DFT results

## diamond cubic silicon in Fd-3m, No. 227, substitutional selenium next to substitutional indium, charge +1, atom: Se with 3 Si at 2.45 Å and 1 In at 2.77 Å, part of the defect
r²SCAN ΔSCF results
remark: such values missed their lab check, which had only other elements; one k-point can split like atoms by about 0.3 eV; less sure, as charge may have moved towards the hole
Se 3d XPS chemical shift vs. Se on the Si site (q = 0): 0.75 eV
core-hole screening contribution to the Se 3d binding-energy shift with respect to substitutional Se_Si with charge 0: 0.21 eV